crystal & symmetry & theory & remark & magnetic moment [μB per atom] \\
\hline
CsRb$_{2}$BN$_{2}$ & I4/mmm & r²SCAN+rVV10 & - & 0.00 \\
lutetium beryllium oxide (Lu$_{2}$BeO$_{4}$) & Pnma & r2SCAN & - & 0.00 \\
ScIrBi & I4mm & r²SCAN+rVV10 & - & 0.01 \\
praseodymium platinum phosphide (Pr$_{2}$Pt$_{4}$P$_{3}$) & I$\bar{4}$m2 & r2SCAN & 4f moments left out & 0.00 \\
SrCCl & C2/m & r²SCAN+rVV10 & - & 0.00 \\
Mg3Ga2S6 & R3 & r²SCAN+rVV10 & - & 0.00 \\
TlCu27I28 & P3 & r²SCAN+rVV10 & - & 0.00 \\
lithium magnesium titanium nitride (Li$_{2}$MgTi$_{2}$N$_{4}$) & R$\bar{3}$m & r2SCAN & - & 0.00 \\
melilite-type barium magnesium disilicate & - & r2SCAN & - & 0.00 \\
Li$_{2}$SO$_{4}$ (lithium sulfate) & I$\bar{4}$2d & r2SCAN & - & 0.00 \\
Y$_{3}$CNF$_{2}$ & R3m & HSE06 & - & 0.00 \\
TbNa$_3$Cl$_6$ & Pca2$_1$, No. 29 & r2SCAN & 4f moments left out & 0.00 \\
Ti3InN & Pm-3m & r²SCAN+rVV10 & - & 0.00 \\
ZrGeTe & I4/mmm & r2SCAN & - & 0.00 \\
potassium strontium oxide (K$_{2}$SrO$_{2}$) & P$\bar{3}$m1 & r²SCAN+rVV10 & - & 0.00 \\
intermetallic Ca$_{3}$Ni$_{5}$In & P$\bar{3}$m1 & PBE & - & 0.00 \\